Simulation summary

r²SCAN gives CaZn2 (Imma) a frequency of the highest phonon mode of 206 1/cm, an average phonon frequency ⟨ω⟩ of 132 1/cm, a Debye temperature from the mean phonon frequency of 252 K, a widest phononic band gap of 0 1/cm, a zero-point vibrational energy of 24.5 meV atom⁻¹ and a specific heat capacity at constant volume c_V (T = 298 K) of 0.422 kJ/(kg K).
r²SCAN gives Pt3In7 (Im-3m) a frequency of the highest phonon mode of 197 1/cm, an average phonon frequency ⟨ω⟩ of 107 1/cm, a Debye temperature from the mean phonon frequency of 205 K, a widest phononic band gap of 0 1/cm, a zero-point vibrational energy of 19.9 meV atom⁻¹ and a specific heat capacity at constant volume c_V (T = 298 K) of 0.175 kJ/(kg K).
r²SCAN predicts that tetragonal Mg2B24C (P-4n2) has a frequency of the highest phonon mode of 1129 1/cm, an average phonon frequency ⟨ω⟩ of 686 1/cm, a Debye temperature from the mean phonon frequency of 1317 K, a widest phononic band gap of 72 1/cm, a zero-point vibrational energy of 127.6 meV atom⁻¹ and a specific heat capacity at constant volume c_V (T = 298 K) of 0.954 kJ/(kg K).
r²SCAN gives tetragonal GdPt2Si2 (P4/nmm) a frequency of the highest phonon mode of 389 1/cm, an average phonon frequency ⟨ω⟩ of 184 1/cm, a Debye temperature from the mean phonon frequency of 352 K, a widest phononic band gap of 128 1/cm, a zero-point vibrational energy of 34.1 meV atom⁻¹ and a specific heat capacity at constant volume c_V (T = 298 K) of 0.190 kJ/(kg K).
r2SCAN+rVV10 predicts that tetragonal Cs3CdBr5 (I4/mcm) has a frequency of the highest phonon mode of 206 1/cm, a highest longitudinal-optic mode frequency at the Brillouin zone centre of 206 1/cm, an average phonon frequency ⟨ω⟩ of 75 1/cm, a Debye temperature from the mean phonon frequency of 144 K, a widest phononic band gap of 72 1/cm and a zero-point vibrational energy of 14.0 meV atom⁻¹.
r²SCAN predicts that Rb2SrP2O6 (C2/m) has a frequency of the highest phonon mode of 1150 1/cm, a highest longitudinal-optic mode frequency at the Brillouin zone centre of 1149 1/cm, an average phonon frequency ⟨ω⟩ of 381 1/cm, a Debye temperature from the mean phonon frequency of 731 K, a widest phononic band gap of 250 1/cm and a zero-point vibrational energy of 70.9 meV atom⁻¹.
r²SCAN predicts that orthorhombic SrBiO2Cl (Cmcm) has a frequency of the highest phonon mode of 597 1/cm, a highest longitudinal-optic mode frequency at the Brillouin zone centre of 597 1/cm, an average phonon frequency ⟨ω⟩ of 232 1/cm, a Debye temperature from the mean phonon frequency of 445 K, a widest phononic band gap of 25 1/cm and a zero-point vibrational energy of 43.1 meV atom⁻¹.
r2SCAN+rVV10 gives trigonal Ba2MnTiSe6 (P-3m1) (remark: has imaginary modes; may be too low, without LO-TO splitting) a frequency of the highest phonon mode of 303 1/cm.